First-principles data

TaCoIr (P63/mmc) by DFT-r2SCAN => bare Drude plasma energy 3.25 eV, lowest bare plasma energy over all polarisations 2.80 eV, lowest-energy plasmon 10.94 eV, total solar absorptance of an opaque surface 45 %, daylight transmittance of a 10 nm film 15 %, width of the photon-energy range with hyperbolic dispersion 0.00 eV
LaYF6 (P42/m) by DFT-HSE06 => calculated direct band gap 9.35 eV, calculated electronic band gap E_g with SOC included 9.30 eV